According to PBEsol, YAlF₆ (Fm3̄m, cubic) has an arithmetic mean of the Voigt and Reuss shear moduli of 43.05 GPa, a polycrystalline Young's modulus (Hill) of 112.7 GPa, an elastic stiffness c11 of 249.1 GPa, an elastic stiffness c12 of 22.43 GPa and an elastic stiffness c44 of 19.46 GPa.
At the rVV10 level, LiTeO₃F (C2/m, monoclinic) shows an arithmetic mean of the Voigt and Reuss shear moduli of 11.10 GPa, a polycrystalline Young's modulus (Hill) of 28.50 GPa and a Poisson's ratio (Hill) of 0.284.
At the MACE-MPA-0 (machine-learned potential) level, CeAgO (P4/nmm) shows an arithmetic mean of the Voigt and Reuss shear moduli of 30.72 GPa, a polycrystalline Young's modulus (Hill) of 79.33 GPa, an elastic stiffness c11 of 103.8 GPa, an elastic stiffness c12 of 46.43 GPa, an elastic stiffness c13 of 42.74 GPa and an elastic stiffness c33 of 98.85 GPa.
According to SevenNet-l3i5 (machine-learned potential), Mg₃GaN (Pm3̄m, cubic) has an arithmetic mean of the Voigt and Reuss shear moduli of 45.78 GPa, a polycrystalline Young's modulus (Hill) of 117.2 GPa, an elastic stiffness c11 of 158.0 GPa, an elastic stiffness c12 of 53.94 GPa, an elastic stiffness c44 of 42.03 GPa and a Poisson's ratio (Hill) of 0.280.